Computed values

harmonic transition-state theory on rev-vdW-DF2 gives the reaction Ru(cymene)(chd)* → Ru(cyclo[C(CH(CH2)(CH3))CHCHC(CH3)CHCH])(chd)* + H* on Ru(10-15) precovered with 5.9 O per nm² (1.69 nm² cell, chd: 1,3-cyclohexadiene, cymene: p-cymene) (remark: this method missed its lab check on clean surfaces' barriers; the layer rearranges into a higher form than its reference, and a lower one may exist; an adsorbate's ring lies on the surface, and has nearly left its metal; an adsorbed state may be short-lived; it may split as it lands; the search may have missed a lower arrangement of the layer; may be too fast, as any rise to the separated fragments isn't counted) a base-10 logarithm of the forward reaction rate constant in s⁻¹ at 200 °C of 7.5, a base-10 logarithm of the forward reaction rate constant in s⁻¹ at 300 °C of 8.3 and a base-10 logarithm of the forward reaction rate constant in s⁻¹ at 400 °C of 8.9.

DD-PBE0 on HSE06 geometries gives Cd replacing Ga paired with Cd replacing Ga (CdGa–CdGa) in hexagonal gallium(III) nitride (charge +1, spin 3/2, about C1 symmetry) a total spin population on the Cd atoms of 0.13 electrons, a total spin population on the Ga atoms of -0.07 electrons and a total spin population on the N atoms of 2.94 electrons.

transition-state theory on PBEsol predicts that a single Mg adatom at a square-microfacet (A-type) step on the Pt(111) surface (remark: the same calculation in r2SCAN+rVV10 missed its lab check on barriers) has a terrace hopping rate per path at 25 °C of 2.5e+10 s⁻¹ and a terrace hopping rate per path at 100 °C of 6.7e+10 s⁻¹.

PBEsol ΔSCF on r2SCAN+rVV10 geometries predicts that a Si atom (in C3H9Si; bonded to 3 C, and to O of the surface) of reacted SiMe3Cl (split into C3H9Si (on O) and Cl (on Y)) on fluorinated bixbyite Y2O3(111), with 3.1 bridging F per nm² (coverage 0.52 per nm²) (remark: not checked against measurements; other products may be lower) has a Si 2p3/2 XPS chemical shift vs. Si bonded to 3 C and one Cl in gas-phase TMCS of -1.08 eV.

HSE06 on r2SCAN geometries predicts that SiC (polytype 3C, space group F-43m, dopant V, C-site dopant occupancy 3.12%, concentration 1.5×10²¹ cm⁻³) (periodic array of neutral dopants, at the undoped r2SCAN lattice, site symmetry 3m, no spin-orbit coupling) (remark: not checked against measurements; the valence band edge is ill-defined) has a computed mean energy of the lowest minority-spin V d level in the gap (above the valence band edge) of 0.71 eV, a computed bottom of the lowest minority-spin V d level in the gap (above the valence band edge) of 0.71 eV, a computed top of the lowest minority-spin V d level in the gap (above the valence band edge) of 0.710 eV, a filling of the lowest minority-spin V d level in the gap of 100 % and a share on V of the lowest minority-spin V d level in the gap of 40 %.

PBEsol on r2SCAN geometries gives W_i in amorphous GeSe (charge +4, Fermi level at mid-gap, mean over cells' lowest sites) (remark: not checked against measurements; a learned potential made the glass) an E_sol (ref. bulk W) of 2.14 eV and an incorporation energy relative to an isolated W atom of -7.00 eV.

rev-vdW-DF2 predicts that the reaction CH2CNCH* → CH2CN* + CH* on Co/Si-terminated CoSi2(110) has a dTS(C-N), breaking bond of 2.25 Å, a transition-state imaginary-mode wavenumber with immobile slab atoms, sign dropped of 241 cm⁻¹, a net Bader charge on the adsorbate in the activated complex of -2.73 e and a ZPE correction to the forward barrier of -0.07 eV.

transition-state theory on r2SCAN+rVV10 gives the reaction O-H* + O-SiH2I* → (O)2SiH2* + HI (later ligand exchange; following O-H* + SiH2I2 → O-SiH2I* + HI; the grafted Si is bonded to one O of the surface) on amorphous InGaZnO4 with 6.9 OH per nm² (1.16 nm² cell) (remark: this method missed its lab check on barriers; one patch of a glass that a learned potential made; the forward barrier counts from a state in which a bond has already changed; the saddle may be that of another motion) a log10 of the rate constant in s⁻¹ from an intermediate at 100 °C of 6.0, a log10 of the rate constant in s⁻¹ from an intermediate at 200 °C of 7.5, a log10 of the rate constant in s⁻¹ from an intermediate at 300 °C of 8.5 and a log10 of the rate constant in s⁻¹ from an intermediate at 400 °C of 9.2.